Simulation summary

Formula & Case & Theory & Remark & Result \\
\hline
protolytic elimination of HBr from BBr3 + N2H4 to form BBr2NHNH2 in the gas phase & - & ωB97M-V//ωB97X-D3(BJ) & - & ΔH_rxn at 298 K -81.5 kJ/mol; reaction free energy ΔG at 100 °C and 1 bar -78.6 kJ/mol; reaction free energy ΔG at 200 °C and 1 bar -78.1 kJ/mol; reaction free energy ΔG at 300 °C and 1 bar -77.6 kJ/mol; reaction free energy ΔG at 400 °C and 1 bar -77.3 kJ/mol \\
Ru(0001) (clean surface) & reaction [C2H3O2]* + Hf(OtBu)4 → OtBu* + [C2H3O2]Hf(OtBu)3* (Hf(OtBu)4 = tetrakis(tert-butoxo)hafnium) at a full inhibitor layer of acetic acid (bound by AcOH → C2H3O2* + ½ H2; 7.6 per nm²), 1.57 nm² cell & r2SCAN+rVV10 & not checked against measurements; a surface atom is drawn up, over an unknown barrier; from a constrained structure, not a true saddle & transition-state energy relative to the separated reactants 6.22 eV; activation barrier from the adsorbed state 6.97 eV \\